DFT results

With DFT (PBE), we obtain for rhombohedral Ga4In3P7 (No. 160) a calculated band gap of 0.78 eV.